First-principles data

## La3GaSe2 (Immm)
r2SCAN+rVV10 results
remark: metallic, and in good metals electrons carry most of the heat
ratio of bulk modulus to shear modulus: 1.84
vl: 4.28 km s⁻¹
shear sound velocity: 2.40 km s⁻¹
mean acoustic wave velocity: 2.67 km s⁻¹
Debye temperature (ΘD): 259 K
κph,min: 0.53 W/(m K)

## SrY2Se4 (Cmcm)
r2SCAN+rVV10 results
band gap pressure coefficient: -54.2 meV/GPa
theoretical band-gap deformation potential dE_g/d ln V: 3.19 eV
bulk modulus −V(∂P/∂V): 58.8 GPa

## Mn2InCr3Se8 (R-3m)
r2SCAN results
effective density of states for holes at T = 300 K: 4.3e+19 cm^-3
separation of the two highest valence bands in the VBM spin channel: 0.00 eV
absolute energy difference between the majority- and minority-spin VBMs: 0.89 eV

## C46H26Cl6 (P-1)
r2SCAN+rVV10 results
b-axis electron effective mass: 0.082 m₀

## K2Ag2BaCl6 (C2/m)
r2SCAN+rVV10 results
energy separation between the two highest valence bands: 0.08 eV

## Ba4Nb2TcO12 (R3m)
r2SCAN results
theoretical minimum direct band gap: 0.34 eV

## Y2MnHfO6 (P21/c)
HSE06 results
max. abs. magnetic moment per Mn atom (within atomic spheres): 4.20 μ_B

## NaGaCl2F2 (Cmcm)
r2SCAN results
Eg (r2SCAN, no SOC): 4.75 eV

## ScMgMo (P4/nmm)
r2SCAN results
Mo–Mo nearest-neighbor distance: 2.66 angstrom
Sc–Mo nearest-neighbor distance: 2.89 angstrom
Mg–Mg nearest-neighbor distance: 3.11 angstrom

## MnAl2AsO8 (Cmmm)
r2SCAN+U results
As 4p PDOS per atom integrated over occupied states: 1.2
band center ε_4p − EF of occupied As states: -5.87 eV
O 2p PDOS per atom integrated over occupied states: 5.0
band center ε_2p − EF of occupied O states: -2.91 eV

## CsCdIBr2 (P21/m)
r2SCAN+rVV10 results
energy separation between the two highest valence bands: 0.00 eV

## Ba2CaPt2 (P4/mbm)
r2SCAN results
N(EF) including spin-orbit coupling: 0.25 per eV per atom